DFT results

MACE-MPA-0+D3(BJ) (machine-learned potential) predicts that K5AuO2Se [P4/mmm] (lattice fixed to that of K5AuO2Te) has a frequency of the lowest Γ-point optical mode (negative values denote imaginary frequencies) of 59.19 cm⁻¹.
HSE06 hybrid DFT predicts that ZrTa3Ga2 [Fmm2] has a formation energy from the elements of -0.4 eV atom⁻¹.
HSE06 hybrid DFT predicts that Zr3MoIr2 [Cmmm] has a volume of 18 Å^3/atom.
DFT (PBEsol) gives Sc6As2PS3 [C2/m] a volume of 18 Å^3/atom.
r2SCAN0 predicts that Sr2AuN [R-3m] has a calculated VBM–CBM gap of 2.1 eV.
DFT (PBEsol) predicts that CdHg2In3Sb3Se3 [Cm] has a calculated VBM–CBM gap of 0.0 eV.
mBEEF predicts that NbRu3B [Pm-3m] has a volume of 13 Å^3/atom.
LDA+SOC predicts that AuIn2AsTe2 [I-4m2] has a C44 of 25.36 GPa, a ν (Hill average) of 0.355, a longitudinal wave velocity of the polycrystalline aggregate of 3.397 km s⁻¹, a polycrystalline shear wave velocity of 1.609 km s⁻¹ and an elastic-constant Debye temperature TD of 173.2 K.